{"formula": "germanium", "sg": "Fd-3m, #227", "case": "ordered alloy formed by replacing 1 out of every 16 Ge atoms with C, neutral Ge15C supercell, space group F-43m, uniaxial tension along [111], all other stress components relaxed", "xc": "r2SCAN meta-GGA", "σ_true at 15% tensile strain [GPa]": 11.6, "σ_true at 17.5% tensile strain [GPa]": 11.6, "σ_true at 20% tensile strain [GPa]": 11.3}
{"formula": "ruthenium metal", "sg": "Fm-3m, #225", "case": "under uniaxial tension along [210], all other stress components relaxed", "xc": "RPBE", "remark": "past the first instability in r2SCAN", "σ_true at 7.5% tensile strain [GPa]": 24.3, "σ_true at 10% tensile strain [GPa]": 29.9, "σ_true at 12.5% tensile strain [GPa]": 34.0, "σ_true at 15% tensile strain [GPa]": 36.4, "σ_true at 16% tensile strain [GPa]": 36.6, "σ_true at 17.5% tensile strain [GPa]": 36.2}
{"formula": "silicon nitride", "sg": "P31c, #159", "case": "α-Si3N4 prototype, [0001] tension, other five stress components relaxed", "xc": "RPBE", "σ_true at 25.6% tensile strain [GPa]": 53.0, "σ_true at 26.2% tensile strain [GPa]": 52.7, "σ_true at 26.9% tensile strain [GPa]": 51.8, "σ_true at 27.5% tensile strain [GPa]": 51.1}
{"formula": "Hf", "sg": "P63/mmc", "case": "in tension along [2-1-10], other stresses relaxed", "xc": "r2SCAN meta-GGA", "σ_true at 1% tensile strain [GPa]": 1.53, "σ_true at 2.5% tensile strain [GPa]": 3.55, "σ_true at 5% tensile strain [GPa]": 6.10, "σ_true at 6.2% tensile strain [GPa]": 6.77, "σ_true at 6.9% tensile strain [GPa]": 6.87, "σ_true at 7.5% tensile strain [GPa]": 6.81}
{"formula": "platinum dialuminide", "sg": "Fm-3m, #225", "case": "CaF2-type, uniaxial tensile stress along [100] superimposed on a fixed hydrostatic pressure of 4 GPa, other stresses relaxed, stress and strain measured from the pressurized state", "xc": "RPBE", "σ_true at 1% tensile strain [GPa]": 0.83, "σ_true at 2.5% tensile strain [GPa]": 1.98, "σ_true at 5% tensile strain [GPa]": 3.82, "σ_true at 7.5% tensile strain [GPa]": 5.46}
{"formula": "platinum", "sg": "Fm-3m, #225", "case": "under uniaxial tension along [100], all other stress components relaxed", "xc": "RPBE", "remark": "sensitive to the electronic smearing", "σ_true at 1% tensile strain [GPa]": 1.17, "σ_true at 2.5% tensile strain [GPa]": 3.07, "σ_true at 5% tensile strain [GPa]": 6.25}
{"formula": "CoSi", "sg": "P213", "case": "B20 structure, in tension along [110], other stresses relaxed", "xc": "RPBE", "σ_true at 1% tensile strain [GPa]": 2.78, "σ_true at 2.5% tensile strain [GPa]": 6.60, "σ_true at 5% tensile strain [GPa]": 12.0, "σ_true at 7.5% tensile strain [GPa]": 16.5, "σ_true at 10% tensile strain [GPa]": 20.0, "σ_true at 12.5% tensile strain [GPa]": 22.5}
{"formula": "cobalt aluminide", "sg": "Pm-3m, #221", "case": "uniaxial tension along [100] superimposed on a constant hydrostatic pressure of 4 GPa, other stress components relaxed, stress and strain relative to the hydrostatic state", "xc": "DFT (PBEsol)", "remark": "past the first instability in r2SCAN", "σ_true at 42.5% tensile strain [GPa]": 40.8, "σ_true at 45% tensile strain [GPa]": 43.1, "σ_true at 47.5% tensile strain [GPa]": 45.0, "σ_true at 50% tensile strain [GPa]": 46.7, "σ_true at 52.5% tensile strain [GPa]": 48.0, "σ_true at 55% tensile strain [GPa]": 49.1}
{"formula": "platinum silicide", "sg": "Pnma, #62", "case": "structure type MnP, lattice parameters b < a < c, [010] tensile test under uniaxial stress conditions", "xc": "r2SCAN meta-GGA", "remark": "in r2SCAN the structure is unstable, or nearly so, even before it's strained", "σ_true at 1% tensile strain [GPa]": 1.72, "σ_true at 2.5% tensile strain [GPa]": 4.31, "σ_true at 5% tensile strain [GPa]": 8.50, "σ_true at 7.5% tensile strain [GPa]": 12.6, "σ_true at 10% tensile strain [GPa]": 16.1, "σ_true at 12.5% tensile strain [GPa]": 18.7}
{"formula": "disilicon dinitride oxide", "sg": "Cmc2_1, #36", "case": "sinoite-type structure with c < b < a, uniaxial tensile loading along [010], all other stress components relaxed to zero", "xc": "r2SCAN meta-GGA", "σ_true at 30% tensile strain [GPa]": 53.1, "σ_true at 31.2% tensile strain [GPa]": 52.6, "σ_true at 31.9% tensile strain [GPa]": 51.4, "σ_true at 32.5% tensile strain [GPa]": 50.6}
{"formula": "copper", "sg": "Fm-3m, #225", "case": "ordered alloy formed by replacing 1 out of every 16 Cu atoms with Cr, Cu15Cr, no net charge, symmetry Im-3m, stretched along [110], other stresses zero", "xc": "DFT (PBEsol)", "σ_true at 8.8% tensile strain [GPa]": 5.28, "σ_true at 10% tensile strain [GPa]": 4.66}
{"formula": "niobium mononitride", "sg": "Fm-3m, #225", "case": "uniaxial tension along [100] superimposed on a constant hydrostatic pressure of 8 GPa, other stress components relaxed, stress and strain relative to the hydrostatic state", "xc": "DFT (PBEsol)", "remark": "in r2SCAN the structure is unstable, or nearly so, even before it's strained", "σ_true at 1% tensile strain [GPa]": 7.21, "σ_true at 2.5% tensile strain [GPa]": 15.9, "σ_true at 5% tensile strain [GPa]": 26.5, "σ_true at 7.5% tensile strain [GPa]": 32.6, "σ_true at 10% tensile strain [GPa]": 36.2, "σ_true at 12.5% tensile strain [GPa]": 37.7}